At the LC-ωPBE-D3(BJ)/SMD//B3LYP-D4 level, the aqueous cleavage of the Si-Si bond of Si(OH)F2-SiH3 (a cluster model of silicon) by HF (3 further explicit waters, etchant at 1 mol/L, associative path) (remark: this method missed its lab check) shows a Gibbs energy of the reactant complex relative to the separated reactants (25 °C) of 21.5 kJ/mol, a Gibbs energy of the first transition state relative to the separated reactants (Si-F forms and 2 H transfers, 25 °C) of 36.1 kJ/mol, a Gibbs energy of the first intermediate relative to the separated reactants (adduct, 25 °C) of 21.6 kJ/mol, a Gibbs energy of the second transition state relative to the separated reactants (Si-Si breaks, 25 °C) of 115.3 kJ/mol, a Gibbs energy of the second intermediate relative to the separated reactants (with the bond broken and a new group on the center, 25 °C) of 94.1 kJ/mol and a Gibbs energy of the third transition state relative to the separated reactants (3 H transfers, 25 °C) of 94.0 kJ/mol.
At the detailed balance with unit sticking on rev-vdW-DF2 level, C<sub>6</sub>H<sub>6</sub>/Mo(110) (remark: this method missed its lab check on binding energies) shows a log10 of the desorption rate constant in s⁻¹ (200 °C) of -10.3, a log10 of the desorption rate constant in s⁻¹ (300 °C) of -5.6 and a log10 of the desorption rate constant in s⁻¹ (400 °C) of -2.4.
At the r²SCAN level, a Zn atom (bonded to 4 O; 3.87 Å from the defect) at an O vacancy holding one H (charge -1; as H on metal; the missing O was bonded to 2 Ga and 1 Zn; nearest metals Zn at 1.7 Å, Ga at 1.8 Å, Ga at 2.6 Å, Zn at 2.9 Å and In at 3.2 Å) in amorphous In-Ga-Zn oxide (In:Ga:Zn = 2:1:2) (remark: such values missed their lab check; a learned potential made the glass; it may ionize in a larger cell; metals trap two of the electrons, and in HSE06 such forms are almost never as stable as charge +1; includes a lasting rearrangement of the glass) shows a quadrupole coupling C_Q of ⁶⁷Zn of 15.1 MHz and a field-gradient asymmetry η of 0.54.
At the HSE06 level, the point defect Li<sub>i</sub> in monoclinic HfO<sub>2</sub> in P2<sub>1</sub>/c (charge 0, spin 1/2, about C1 symmetry, nucleus: Hf with 7 O at 2.05 to 2.26 Å, 5.62 Å from the atom with the most spin) (remark: this charge is never the stable one) shows a net spin on the atom (in its Voronoi cell) of 0.010 electrons, a net s spin on the atom (in its PAW sphere) of 0.001 electrons and a net d spin on the atom (in its PAW sphere) of 0.009 electrons.